First-principles data

Within r2SCAN, cubic CsNi2F6 [Fd-3m] is found to have a magnetic moment of 0.3 μ_B/atom.